Calculated properties

cubic Y$_2$O$_3$ [Ia$\bar{3}$, No. 206], Sb at the Y position (Sb$_{Y}$), charge +1, spin 1/2, on the Y site with 6 O at a mean 2.28 Å, about C3 symmetry, nucleus: Y with 6 O at 2.24 to 2.32 Å, 4.02 Å from the atom with the most spin, mean of 3 alike
functional: PBEsol on HSE06 geometries
remark: this charge is never the stable one; the isotropic part lacks core polarization
isotropic ⁸⁹Y hyperfine coupling a: -4.03 MHz
axial ⁸⁹Y hyperfine coupling b (A∥ = a + 2b): -0.40 MHz